Calculated properties

## zinc-blende gallium arsenide, Mn at the Ga position, -1 charge state with 5 unpaired e⁻
PBEsol results
nearest-neighbor Mn–As distance (4 As atoms): 2.44 angstrom
stretching force constant between manganese and each of its 4 nearest arsenic atoms: 5.8 eV/Å²